Computed values

crystal, space group, case, method, remark, E_form [eV]
La2CoGe2, C2/m, "neutral La vacancy (11-fold site), 30-atom cell, from the pure elements", SevenNet-0 (machine-learned potential), -, 3.54
SnGe9Si6, R3m, "neutral V_Ge center (site 8 of 9), 48-atom cell, from the pure elements", r2SCAN meta-GGA, doubtful, 2.82
Sc4SnN2S, P-6m2, "neutral N_S center, 32-atom cell, from the pure elements", SCAN, doubtful: it includes the strain energy of another functional's geometry, 1.39
Sc2Zn3Si, Fmmm, "neutral V_Si center, 36-atom cell, from the pure elements", r²SCAN+D3(BJ)-ATM, -, 2.41
In7AlP4As4, Cmm2, "neutral V_As center (next to 4 In), 32-atom cell, from the pure elements", r2SCAN meta-GGA, -, 2.92
Sc5N4, R-3m, "neutral V_N center (site 1 of 2), 36-atom cell, N-rich", r²SCAN+D3(BJ), -, 5.07
Sc2ZnSnN4, Pm, "neutral N vacancy (next to 3 Sc and 1 Sn), 32-atom cell, from the pure elements", r²SCAN+D3(BJ), doubtful: it includes the strain energy of another functional's geometry, 3.11
HfTi5N6, P4/mmm, "neutral Ti_Hf center, 48-atom cell, from the pure elements", DFT (PBEsol), -, -0.33
Sc6InGa5, Immm, "neutral Sc_Ga center (site 2 of 3), 24-atom cell, from the pure elements", PET-OMat-S (machine-learned potential), -, 0.62
Pt3NiCuAl7, Amm2, "neutral Al vacancy (site 3 of 5), 24-atom cell, from the pure elements", PET-OMat-S (machine-learned potential), -, 2.92
Ga4Al4P7As, R3m, "neutral Ga vacancy (site 1 of 4), 48-atom cell, from the pure elements", HSE06 hybrid DFT, doubtful: it includes the strain energy of another functional's geometry, 5.43
Mg2WRh3, P4/mmm, "neutral W_Mg center, 24-atom cell, from the pure elements", DFT (PBEsol), -, 0.26
Zr10FeSb5, C2, "neutral V_Sb center (next to 2 Fe and 8 Zr), 32-atom cell, from the pure elements", MACE-MPA-0 (machine-learned potential), -, 3.44
Mg5ZnIn2, C2/m, "neutral Zn_Mg center (next to 8 Mg and 4 Zn), 32-atom cell, from the pure elements", PET-OMAD-S (machine-learned potential), -, -0.09
Sc4CN, P2/m, "neutral N_i center, 24-atom cell, from the pure elements", SevenNet-l3i5 (machine-learned potential), -, -3.47
NbW4S10, Cm, "neutral V_S center (site 6 of 10), 30-atom cell, from the pure elements", HSE06+D3(BJ), doubtful: it includes the strain energy of another functional's geometry, 3.93
SnGe, R3m, "neutral V_Sn center (site 5 of 7), 42-atom cell, Ge-rich", DFT (PBEsol), -, 0.91
RhAg7, Fm-3m, "neutral V_Rh center, 32-atom cell, Ag-rich", HSE06 hybrid DFT, doubtful: it includes the strain energy of another functional's geometry, 1.11
SrAlSi2, P-3m1, "neutral H interstitial, 32-atom cell, from the pure elements", PET-OMAD-S (machine-learned potential), -, -0.01
MgTiNb2O8, C2, "neutral V_Nb center (4-fold site), 24-atom cell, from the pure elements", HSE06 hybrid DFT, doubtful: it includes the strain energy of another functional's geometry, 16.78
Mg2ZrO4, Fd-3m, "neutral Mg-on-Zr antisite, 28-atom cell, from the pure elements", r2SCAN meta-GGA, -, 7.92
Au12Cu3Zn, P4/mmm, "neutral Cu_Au center (site 5 of 5), 32-atom cell, from the pure elements", r²SCAN+SOC, doubtful: it includes the strain energy of another functional's geometry, 0.05
SrMnTeO6, P312, "neutral O_i center, 27-atom cell, from the pure elements", r²SCAN+rVV10, -, 1.72
TiWP2, P-3m1, "neutral Ti_i center, 36-atom cell, from the pure elements", DFT (PBEsol), -, 3.77